Computed values

## Ag3InF7 in Cm
r2SCAN results
avg. Bader vol. (Ag): 18.3 Å³
avg. Bader vol. (In): 11.1 Å³
avg. Bader vol. (F): 13.1 Å³